| Crystal | System | Functional | Remark | Energy of the heaped or upright form less the flat-lying form [eV] |
|---|---|---|---|---|
| W cluster of 4 atoms on the hydroxylated α-Al2O3(0001) surface, with 15.3 bridging OH per nm² | unreacted adsorbed state | HSE06+D3(BJ)//r²SCAN+rVV10 | the same calculation in r2SCAN+rVV10 missed its lab check; may include a change of the surface itself; rests on an intact structure that is metastable against reacting with the surface; the flat form isn't level | -0.86 |
| Mo_2 cluster on monolayer MoSe2 | unreacted adsorbed state | rev-vdW-DF2 | the same calculation in r2SCAN+rVV10 missed its lab check; rests on an intact structure that is metastable against reacting with the surface | 0.25 |
| Nb_4 on 2D hexagonal BN (monolayer) | unreacted adsorbed state | HSE06+D3(BJ)//r²SCAN+rVV10 | the same calculation in r2SCAN+rVV10 missed its lab check | 0.49 |
| Bi_4/graphene | unreacted adsorbed state | r²SCAN+rVV10 | this method missed its lab check | -1.50 |
| Ag cluster with 6 atoms on W(110) | unreacted adsorbed state | PBEsol | the same calculation in r2SCAN+rVV10 missed its lab check | 0.87 |
| Ir_6 cluster on α-cristobalite SiO2(101) (4.9 NH2/nm²) | unreacted adsorbed state | PBEsol | the same calculation in r2SCAN+rVV10 missed its lab check; may include a change of the surface itself; the program warned about an electronic state; the surface is metastable, as it has a lower form | -1.48 |
| W cluster with 6 atoms on Ir(111) | unreacted adsorbed state | PBEsol | the same calculation in r2SCAN+rVV10 missed its lab check; a larger cell may hold a lower, longer shape | 0.82 |
| Ir_4/CH3–Si(111) (one CH3 on each top-layer Si atom) | unreacted adsorbed state | PBEsol | the same calculation in r2SCAN+rVV10 missed its lab check | -1.28 |